Calculated properties

When Zr2AuAs4 (P-4m2) (on the lattice of Zr2CuAs4) is calculated with HSE, the density of states N(E) averaged over approximately E_F ± 0.2 eV is 0.178 states/eV per atom. We ran SCAN on BaGa2Se4 (I4/m, tetragonal) and found that its calculated E_g is 2.5 eV. We ran AM05 on Al3BP3Sb (Pmm2) (on the lattice of Al3BP3As) and found that its density of states N(E) averaged over approximately E_F ± 0.4 eV is 0.098 states/eV per atom. When Mg2Ge3O8 (C2/m) is calculated with OFR2, the ΔH_f is -2.1 eV/atom. When rock salt ZrC is calculated with GGA-PBEsol, the ν (Hill average) is 0.210, the longitudinal wave speed c_L in a polycrystal is 8.308 km/s, the transverse wave speed c_T in a polycrystalline solid is 5.035 km/s and the Debye temperature Θ_D from the average sound velocity is 709.3 K. As measured, it has a Poisson's ratio of 0.19 (298 K), a longitudinal speed of sound of 8.24 km/s (298 K) and a Debye temperature of 690 K (NaCl type, from elastic constants). When MoNiRu (P-6m2) (on the lattice of MoNiCu) is calculated with SCAN+rVV10, the density of states N(E) averaged over approximately E_F ± 0.2 eV is 1.341 states/eV per atom, the average v_F is 3.146 10⁵ m/s, the spin polarisation near the Fermi level is 2.04 % and the largest on-site spin moment is 0.113 μB. We ran GGA-PBEsol on Mg2PtZn (P4/mmm) and found that its density of states N(E) averaged over approximately E_F ± 0.2 eV is 0.300 states/eV per atom, its Hill shear modulus is 33.02 GPa, its Young's modulus (Voigt–Reuss–Hill average) is 88.67 GPa, its intraband plasma frequency ω_p (isotropic average) is 7.586 eV, its intraband plasma frequency ω_p (E ∥ ab) is 7.695 eV and its c-axis Drude plasma frequency is 7.363 eV. When TaNb3P3N (Cm) is calculated with GGA-PBEsol, the ΔH_f is -1.0 eV/atom.